Computed values

DFT (r2SCAN) predicts that BaB2C16 (C2/m, no. 12) has a compression modulus of 94 GPa. r2SCAN+rVV10 predicts that ZnHgCu (Imma, no. 74) has a compression modulus of 107 GPa. DFT (r2SCAN) gives NbZrAs (Pnma, no. 62) a compression modulus of 166 GPa. DFT (r2SCAN) predicts that Sn3TiLu4O14 (R-3m, no. 166) has a compression modulus of 196 GPa. r2SCAN+U+rVV10 predicts that murdochite-type MnNi6O8 (Fm-3m, no. 225) has a compression modulus of 190 GPa. DFT (r2SCAN) predicts that Zr2Be2Ba4NaB6O18ICl2 (P42nm, no. 102) has a compression modulus of 55 GPa. DFT (r2SCAN) gives Sc2SiBSe (P63/mmc, no. 194) a compression modulus of 120 GPa. DFT (r2SCAN) predicts that Mg2AgB3 (P-3m1) has a compression modulus of 118 GPa.